Simulation summary

According to RPBE, VRuO3 (R32) has a magnetic moment of 0.20 Bohr magnetons per atom.
At the PBE level, orthorhombic Cu2CoSnS4 (CCoTS) (Fmm2) (uniaxial strain ∥ [001]: +1%) shows a magnetic moment of 0.00 Bohr magnetons per atom.
At the PBEsol level, rhombohedral FeCo3GeSi3 (R3) shows a magnetic moment of 0.11 Bohr magnetons per atom.
At the PBEsol level, tetragonal Ba2CoNiTe4 (P4mm) shows a magnetic moment of 0.00 Bohr magnetons per atom.
At the MS2 level, trigonal WCo2 (P-3m1) shows a magnetic moment of 1.01 Bohr magnetons per atom.
According to r2SCAN, Mn3Ga (Pm) (+0.75% biaxial strain in the (001) plane) has a magnetic moment of 0.00 Bohr magnetons per atom. Experiment gives unstrained Mn3Ga (tetragonal D0_22, I4/mmm) a saturation moment per atom of 0.25 μB (approximate value).
According to PBE, orthorhombic Co4HfZrNi4 (Cmmm) (at the lattice parameters of Co4HfZrSi4) has a magnetic moment of 0.64 Bohr magnetons per atom.
At the LDA level, trigonal Pt2Re2S7Se (P3m1) shows a magnetic moment of 0.00 Bohr magnetons per atom.
According to HSE06, NiZnO2 (P1) has a magnetic moment of 0.00 Bohr magnetons per atom.
At the optB88-vdW level, orthorhombic ZnFeNiO4 (Imma) shows a magnetic moment of 0.00 Bohr magnetons per atom.
At the r2SCAN level, CoMnCSe (Pmn21) shows a magnetic moment of 0.50 Bohr magnetons per atom.
At the WC level, orthorhombic ordered MnGa0.75Al0.25 (Pmmm) (at the lattice parameters of Ti4Ga3Al) shows a magnetic moment of 1.37 Bohr magnetons per atom.
According to PBEsol, orthorhombic Li3FeN2 (lithium nitridoferrate(III)) (Ibam) (ε = +2.4% along [010], all other strain components zero) has a magnetic moment of 0.14 Bohr magnetons per atom.
At the MS2 level, hexagonal Co2CO (P-6m2) (at the lattice parameters of Cr2CO) shows a magnetic moment of 0.59 Bohr magnetons per atom.
According to PBE, Mn6ZnGeC2 (P4/mmm) (+1% uniaxial strain along [001]) has a magnetic moment of 0.78 Bohr magnetons per atom.
At the PBE level, VSnS3Se (P3m1) shows a magnetic moment of 0.18 Bohr magnetons per atom.
According to r2SCAN, tetragonal VHfZrNbO8 (I-4) has a magnetic moment of 0.17 Bohr magnetons per atom.
According to PBE, hexagonal Cu2NiSe3 (P-6m2) (pressure: 3 GPa) (remark: doubtful) has a magnetic moment of 0.10 Bohr magnetons per atom.
According to r2SCAN, TaNb3Co8 (P3m1) (spins ferromagnetic) (remark: doubtful) has a magnetic moment of 0.85 Bohr magnetons per atom.
According to WC, Fe2SSe (C222) has a magnetic moment of 0.00 Bohr magnetons per atom.
At the WC level, rhombohedral AuCrO2 (R-3m) (remark: not the ground state) shows a magnetic moment of 0.75 Bohr magnetons per atom.
At the r2SCAN level, Ba2ZnOsO6 (Fm-3m) (at 3 GPa) shows a magnetic moment of 0.20 Bohr magnetons per atom.
At the PBEsol level, AgInFe2Te4 (I-42m) (-0.75% biaxial strain in the (001) plane) (remark: doubtful: the cell may not be fully relaxed) shows a magnetic moment of 0.00 Bohr magnetons per atom.
According to LDA, tetragonal Pb2TiRuO6 (P4/mmm) (remark: doubtful) has a magnetic moment of 0.00 Bohr magnetons per atom.